Computed values

An Al atom (in C4H10AlO; bonded to O and C, and to 3 O of the surface) of the adsorbed product of the step O-H* + AlMe2(OiPr) → O-AlMe(OiPr)* + CH4 on α-Al$_{2}$O$_{3}$(0001) chlorinated to 5.1 terminal Cl and 5.1 bridging OH per nm² (coverage 0.73 per nm²) was studied in r²SCAN ΔSCF on r²SCAN+rVV10 geometries (remark: its lab check passed, but had no case like this; the product may have lower forms), where its Al 2p3/2 CLS relative to the substrate component equals -0.12 eV, its Al 2p3/2 initial-state shift vs. the substrate line equals -0.19 eV and its final-state contribution to the Al 2p3/2 core-level shift relative to the substrate peak equals 0.07 eV. Within HSE06 ΔSCF on r²SCAN+rVV10 geometries, a surface Al atom (bonded to 3 N and F; 1.8 Å below the adsorbate-free surface's top heavy atom) beside intact adsorbed ZrCl4 on AlN(0001) slab with three F adatoms per four first-layer Al atoms (coverage 1.00 per nm²) (remark: its lab check passed, but had no case like this; the slab has an unscreened polarization field; the slab's own field lowers the top's lines by roughly 0.55 eV against the substrate's; a bond of the surface opens) is found to have an Al 2p3/2 CLS relative to the substrate component of 0.87 eV. Within PBEsol ΔSCF on r²SCAN+rVV10 geometries, an Al atom (bonded to 3 N of the surface) of reacted AlMe2(OiPr) (split into Al (on N), 2 × CH3 (on Si) and C3H7O (on Si)) on clean β-Si$_{3}$N$_{4}$(0001) surface (coverage 0.67 per nm²) (remark: not checked against measurements; the surface is metastable, as it has a lower form; other products may be lower) is found to have an Al 2p3/2 core-level binding energy shift ΔE$_{B}$ referenced to Al bonded to O and 2 C in the free Al(CH3)2(OiPr) molecule of 0.84 eV.